Simulation summary

formula & system & theory & remark & weakest principal silicon-29 hyperfine coupling [MHz] & middle principal silicon-29 HFC value by magnitude [MHz] & ²⁹Si HF tensor principal value A_ii (largest in magnitude) [MHz] \\
\hline
4H-SiC & vanadium at the Si position, 4H polytype, charge -1, spin 1, on the quasi-cubic site of Si, about C3v symmetry, nucleus: Si with 4 C at 1.84 to 1.90 Å, 3.09 Å from the atom with the most spin, mean of 6 alike & HSE06 & the isotropic part lacks core polarization & -14.3 & -14.5 & -17.2 \\